- monoclinic Sn₂CSi₅ [Cm]: PBE volume 20.6 Å³/atom
- orthorhombic ordered Hf₀.₅Ti₀.₅Si [Pmn2₁], -2.25% biaxial strain parallel to (001): PBE volume 15.5 Å³/atom
- orthorhombic ordered Sn₀.₅Ge₀.₅ [Pmma], uniaxial strain ε = +0.8% along [100]: PBEsol volume 28.7 Å³/atom
- rock-salt HfC [Fm-3m]: PBE volume 12.6 Å³/atom